Calculated properties

extra Ge atom in amorphous sp²-bonded BN, charge +2, Fermi level at mid-gap, mean over cells' lowest sites | r²SCAN (remark: not checked against measurements; the glass is a bond-switching model; the glass settled further in some cells) | dissolution energy relative to bulk Ge 1.18 eV | E$_{sol}$ vs. isolated Ge atom -2.70 eV
hydroxylated β-Ga2O3(010), with 5.8 terminal OH and 5.8 bridging OH per nm², reaction O-GaEt2* + H2O2 → O-GaEt(OEt)* + H2O (oxidant's insertion; following O-H* + GaEt3 → O-GaEt2* + C2H6; the grafted Ga is bonded to one O and one OH of the surface), 1.37 nm² cell | transition-state theory on rev-vdW-DF2//r2SCAN+rVV10 (remark: not checked against measurements; a higher saddle may lie on the way; a lower path may exist; a structure isn't fully relaxed; the barrier may be largely the molecule's release from another site) | log10 of the reaction rate per free site in s⁻¹ from the gas at 1 Torr and 200 °C 0.3 | log10 of the reaction rate per free site in s⁻¹ from the gas at 1 Torr and 300 °C 0.5 | log10 of the reaction rate per free site in s⁻¹ from the gas at 1 Torr and 400 °C 0.6 | log k (base 10, s⁻¹) referenced to the adsorbed state, T = 100 °C -0.3 | log k (base 10, s⁻¹) referenced to the adsorbed state, T = 200 °C 2.6 | log k (base 10, s⁻¹) referenced to the adsorbed state, T = 300 °C 4.5
H diffusion into the stepped Ru(10-15) surface, the most weakly bound atom of an adsorbed layer of 9.9 H atoms/nm² (10 per cell), with the others left on the surface, from its most stable site on the surface to that up to 2.15 Å deep | r2SCAN+rVV10 on rescaled rev-vdW-DF2 geometries (remark: not checked against measurements) | overall classical barrier height (ZPE excluded) 1.17 eV
Al on Ga's site with added H near the interface of amorphous Al2O3 on β-Ga2O3(-201), 7.0 Å into the β-Ga2O3 from interface 1 | HISS (remark: one site in one model; its depth differs with its charge; not checked against measurements) | passivation reaction energy (negative if exothermic) exchanging atoms with H2 molecules (Fermi level at mid-gap of β-Ga2O3) -1.03 eV
reaction [TeO$_{2}$(OH)]⁻(aq) ⇌ [TeO$_{3}$]²⁻(aq) + H⁺(aq) | ωB97M-V/SMD//B3LYP-D4 with no outer waters and a literature proton hydration energy (remark: this method missed its lab check; the method's mean absolute error on like measurements is 4.1 log units) | acid ionization constant (pK_a) at 25 °C 17.0 | ΔG°_rxn(25 °C) 97.2 kJ mol⁻¹
amorphous Ga-Zn oxide (Ga:Zn = 5:1), O atom (bonded to 3 Ga; 3.58 Å from the defect) at an O vacancy (charge +2; the missing O was bonded to 3 Ga; nearest metals Ga at 2.0 Å, Ga at 2.2 Å, Ga at 2.2 Å, Ga at 3.1 Å and Ga at 3.6 Å) | LAK on r2SCAN geometries (remark: such values missed their lab check; a learned potential made the glass; the sign means little, as η is near 1) | ¹⁷O quadrupolar coupling constant C_Q -3.61 MHz
AlI$_{3}$ on Me-amd-precovered Al/Sc-terminated Al$_{3}$Sc(111) (2.5 Me-amd/nm²), 2.03 nm² cell, Me-amd: N,N'-dimethylacetamidinate | RPBE//rev-vdW-DF2 (remark: the same calculation in rev-vdW-DF2 missed its lab check on clean surfaces; an adsorbed state may be short-lived; it may split as it lands) | adsorption energy E$_{ads}$ (negative = bound) -0.30 eV
amorphous indium-zinc oxide (1:2 In:Zn), Zn atom (bonded to 4 O and 1 H; to 5 O without the defect; 1.97 Å from the defect) at an O vacancy holding one H (charge +1; as H on metal; the missing O was bonded to 1 In and 3 Zn; nearest metals Zn at 1.7 Å, In at 1.9 Å, Zn at 2.2 Å, Zn at 2.7 Å and In at 3.3 Å) | LAK on r2SCAN geometries (remark: such values missed their lab check; a learned potential made the glass; the sign means little, as η is near 1) | C_Q (e²qQ/h) of ⁶⁷Zn 13.1 MHz
CH$_{2}$OH⁻ formation from C$_{2}$F$_{5}$CH$_{2}$OH by gas-phase DEA with loss of neutral C$_{2}$F$_{5}$, parent molecule: 2,2,3,3,3-pentafluoro-1-propanol | CCSD(T)//ωB97X-D3(BJ) (remark: not checked against measurements) | 0 K thermochemical threshold energy 4.18 eV
rock-salt magnesium monoxide, Mg-site Na complexed with Mg-site Ti, charge -1, spin 1, about C2v symmetry, nucleus: O with 5 Mg at 2.07 to 2.13 Å and 1 Ti at 2.17 Å, 2.17 Å from the atom with the most spin, mean of 2 alike | HSE06 | principal component of A(¹⁷O) with the smallest absolute value -2.24 MHz | ¹⁷O A-tensor eigenvalue of intermediate magnitude 2.70 MHz | ¹⁷O A-tensor eigenvalue of largest magnitude 3.29 MHz | core correction A$_{1c}$ to the ¹⁷O Fermi-contact hyperfine coupling 0.52 MHz
NH$_{2}$/NH-terminated β-Si$_{3}$N$_{4}$(0001) (6.0 and 6.0 nm⁻², respectively), reaction N-Ta(NtBu)(NEt2)2* + NH3 + NH3 → N-Ta(NtBu)(NH2)(NEt2)* + HNEt2 + NH3 (co-reactant's ligand exchange; following N-H* + Ta(NtBu)(NEt2)3 → N-Ta(NtBu)(NEt2)2* + HNEt2; the grafted Ta is bonded to one NH of the surface), 1.50 nm² cell | HSE06-D3(BJ)//r2SCAN+rVV10 | slab LUMO energy relative to vacuum after the reaction step (any gaseous product removed) -0.96 eV
amorphous indium-gallium oxide (2:1 In:Ga), In atom (with a share of the trapped electrons; neighbours O at 2.16, 2.25, 2.25 and 2.27 Å; nearest metal In at 2.86 Å; 1.89 Å from the defect) at an O vacancy holding one H (charge -1; as H on metal; the missing O was bonded to 3 In and 1 Ga; nearest metals In at 1.9 Å, Ga at 2.1 Å, In at 2.1 Å, In at 2.6 Å and In at 3.3 Å) | LAK on r2SCAN geometries (remark: such values missed their lab check, which had only other elements; a learned potential made the glass; the structure isn't a minimum in HSE06; it may ionize in a larger cell; metals trap two of the electrons, and in HSE06 such forms are almost never as stable as charge +1) | quadrupole coupling constant C_Q of ¹¹⁵In 132 MHz | quadrupolar asymmetry parameter η$_{Q}$ 0.77
tetragonal rutile tin(IV) oxide, O-site N complexed with O-site N, charge 0, spin 1, about C2h symmetry, nucleus: O with 3 Sn at 2.06 to 2.08 Å, 2.92 Å from the atom with the most spin, mean of 4 alike | DD-PBE0 on HSE06 geometries | isotropic part of the ¹⁷O hyperfine tensor -1.58 MHz | ¹⁷O anisotropic hfi parameter (A∥ − a)/2 -1.79 MHz | ¹⁷O quadrupole coupling constant 6.32 MHz | net unpaired spin inside the atomic Voronoi polyhedron 0.020 electrons
reaction Cu(P(CH3)3)(Cp)* → Cu(Cp)* + P(CH3)3* on Cu(111) | optB88-vdW//rev-vdW-DF2 (remark: this method puts whole depositions too far uphill) | Δ$_{r}$E for separately adsorbed species -0.25 eV
O at the Σ9 symmetric tilt GB in fcc Ir with boundary plane (114) and tilt axis [1-10], substituting for Ir, 3.19 solute atoms per nm² | r²SCAN (remark: a lower structure may exist) | closest O-Ir approach 2.08 Å | QTAIM (Bader) atomic charge of the O solute -0.92 e | solute-induced expansion normal to the boundary (relative to the clean boundary) -0.11 Å
a-InGaZnO (In:Ga:Zn = 2:3:1), O atom (neighbours Ga at 1.80 Å (which has 4 O), In at 2.14 Å (6 O), In at 2.14 Å (6 O)), defect-free, quenched sample 6, 1 eV broadening, energy scale calibrated to ZnO's measured peak | LAK with a full core hole on r2SCAN geometries (remark: such values missed their lab check; a learned potential made the glass) | O K-edge onset energy (σ = 0.25 Mb) 532.26 eV | centre of gravity of the oxygen K-edge X-ray absorption spectrum over 528–548 eV 538.24 eV | O K-edge NEXAFS peak position (1st of 2) 534.3 eV | O K-edge NEXAFS peak energy (2nd peak out of 2) 537.1 eV
cubic gallium monoarsenide, As antisite on the Ga site complexed with a vacant Ga site, net spin 1 μB at charge 0 and 0 μB at charge -1 | r²SCAN (remark: depends on the cell's size; such values missed their lab check) | E$_{rel}$ (q = 0, from the q = -1 geometry) 0.07 eV | S$_{HR}$ in charge state 0, from the geometry of charge state -1 5.2 | ħω_eff, charge state q = 0, along the 0/-1 configuration coordinate 12 meV | E$_{rel}$ (q = -1, from the q = 0 geometry) 0.09 eV | S$_{HR}$ in charge state -1, from the geometry of charge state 0 6.2 | ħω_eff, charge state q = -1, along the 0/-1 configuration coordinate 14 meV
gaseous NbF4(NEtMe)⁺, doublet, cation of: (ethylmethylamido)tetrafluoroniobium | ωB97X-D3(BJ) (remark: the ion is at best metastable) | Hirshfeld partial charge on niobium 1.17 e | lowest net atomic charge on F from Hirshfeld population analysis -0.20 e | most positive stockholder (Hirshfeld) charge of any F atom -0.16 e | stockholder (Hirshfeld) charge on the ethyl(methyl)amido ligand 0.55 e | integrated spin density on the Nb atom (Hirshfeld partitioning) 0.00 | lowest Hirshfeld spin population among the fluorine atoms 0.00
single Mo interstitial in amorphous SiOₓ, x = 1.75, charge +1, mean over cells | r²SCAN (remark: the glass is a bond-switching model) | total spin moment at the transition state (TS) of the hop 5 Bohr magnetons | minimum Mo–neighbour separation at the saddle point of the migration path 2.30 Å | E$_{strain}$ of the glass (transition state of migration) 0.51 eV
solution-phase reaction SiH$_{2}$(NH$_{2}$)$_{2}$ + H$_{2}$O → SiH(OH)(NH$_{2}$)$_{2}$ + H$_{2}$ (solvent: water), undissociated molecules at 1 mol/L in pure water, no explicit solvent | r2SCAN-D4/SMD//B3LYP-D4 (remark: checked against only a few measurements) | free-energy change ΔG from reactants to products at 25 °C -94.9 kJ mol⁻¹
amorphous Ga-Zn oxide (Ga:Zn = 2:1), Ga atom (neighbours O at 1.87, 1.88 and 1.93 Å; nearest metal Zn at 2.83 Å; 1.86 Å from the defect) with the most spin in its sphere at an O vacancy (charge +1; the missing O was bonded to 2 Ga and 1 Zn; nearest metals Ga at 1.9 Å, Zn at 2.2 Å, Ga at 2.7 Å, Ga at 3.1 Å and Ga at 3.3 Å) | r²SCAN (remark: a learned potential made the glass; this form is never the stable one in HSE06) | site-projected s spin magnetisation (PAW sphere) 0.145 electrons | l = 1 projected spin population in the atom's PAW augmentation sphere 0.107 electrons | spin-up minus spin-down d occupation in the atom's PAW sphere 0.003 electrons
α-cristobalite SiO$_{2}$(101) with a single-silanol surface concentration of 4.9 × 10¹⁴ cm⁻², reaction O-H* + InMe2(dmp) → O-InMe(dmp)* + CH4 (first ligand exchange; dmp = 3-dimethylaminopropyl), 1.63 nm² cell | HSE06-D3(BJ)//r2SCAN+rVV10 (remark: r2SCAN+rVV10 missed its lab check on barriers) | activation energy from the adsorbed state 0.74 eV | TS energy relative to isolated reactants -0.16 eV | E(TS) − E(adsorbed products) 1.30 eV
Zn on In's site beside a vacancy of Se in free-standing monolayer InSe | rev-vdW-DF2 (remark: not checked against measurements) | formation energy when neutral (from hcp Zn, solid In and solid Se) 2.37 eV
Cl-terminated Ge(111) (one Cl per top Ge atom) with 6.4 Cl per nm² additionally adsorbed, reaction HCl(g) → Cl(surface) + 1/2 H2(g), 1.25 nm² cell | HSE06//r2SCAN+rVV10 (remark: r2SCAN+rVV10 missed its lab check on metals; a rebuilt layer, which a real surface needn't reach) | avg. reaction energy, zero to current coverage 0.03 eV